{"compound": "low-density amorphous InGaZnO4 (5.24 g/cm³)", "system": "O atom (bonded to 2 Ga and 1 Zn; 3.43 Å from the defect) at an O vacancy (charge +2; the missing O was bonded to 1 Ga and 2 Zn; nearest metals Zn at 1.9 Å, Zn at 2.0 Å, Ga at 2.2 Å, Zn at 3.3 Å and Ga at 3.5 Å)", "method": "LAK on r²SCAN geometries", "remark": "such values missed their lab check; a learned potential made the glass", "nuclear quadrupole coupling constant C_Q of ¹⁷O [MHz]": 3.77}